Compound, Symmetry, Functional, Result
tetragonal ordered ZnS0.2Te0.8, "I-4, no. 82", r2SCAN, median optical excitation energy 5.001 eV
tetragonal CdSc2O4, "P-42m, no. 111", r2SCAN, reciprocal of the direction-averaged inverse hole effective mass 1.945 m0; isotropic shear modulus μ (Hill approximation) 22.73 GPa; polycrystalline Young's modulus (Hill) 62.25 GPa; elastic tensor component C11 101.3 GPa; elastic tensor component C12 84.91 GPa